First-principles data

At the r2SCAN+rVV10 level, CF$_{2}$ adsorbed on fluorinated bixbyite Y$_{2}$O$_{3}$(111) with 9.3 F per nm² (non-dissociative adsorption, θ = 0.52 nm⁻²) (remark: one of several forms of this termination; at best metastable, as a reacted form is lower in r2SCAN+rVV10) shows a shortest interfacial F-Y bond, adsorbate F to substrate Y of 2.48 Å, a shortest interfacial C-Y bond, adsorbate C to substrate Y of 2.44 Å, a shortest interfacial C-O bond, adsorbate C to substrate O of 1.38 Å and a largest change in C–F bond distance upon adsorption of 0.204 Å.